Computed values

## RuO4 in C2/c, monoclinic
r2SCAN+D3(BJ) results
cell volume per atom: 14.6 Å^3/atom

## InAl3As3P in Amm2, +4.5% shear strain between [100] and [001]
GFN1-xTB (tight binding) results
remark: doubtful: the cells may differ in a second way, such as a distortion that only some of them made, so their differences needn't come from the stated change
E(ε) − E(0): -4.538 meV atom⁻¹
shearing stress (τ): 0.657 GPa

## Cu2CdSnSeTe3 in Ama2, orthorhombic
MACE-MPA-0 (machine-learned potential) results
transverse sound velocity vt of the polycrystalline aggregate: 1.624 km/s
Debye temperature derived from elastic moduli: 175.1 K

## LaAu2AgGa2 in P-3m1, trigonal
PET-OMat-S (machine-learned potential) results
VRH shear modulus G: 27.31 GPa
isotropic Young's modulus in the Voigt–Reuss–Hill (VRH) scheme: 73.77 GPa
single-crystal elastic constant C11: 138.8 GPa
single-crystal elastic constant C12: 78.51 GPa
single-crystal elastic constant C13: 58.53 GPa
single-crystal elastic constant C33: 94.54 GPa

## ordered Hf0.5Zr0.5CuGa in P-6m2, hexagonal, under uniaxial strain of +1% in the [0001] direction
optB88-vdW results
density of states within about 0.4 eV of the Fermi energy: 0.678 states/eV per atom

## CoPt2Cu in P4/mmm, tetragonal
PBEsol results
calculated energy gap: 0.00 eV

## Fe8GaGe2 in Immm, orthorhombic
PBEsol results
remark: doubtful: it relaxed to a cell whose proportions differ from the given one's by over 8%
magnetization M: 1.55 Bohr magnetons per atom

## TiCoCu4 in F-43m, cubic
MS1 results
remark: doubtful: it includes the strain energy of another functional's geometry
formation energy from the elements: -0.07 eV per atom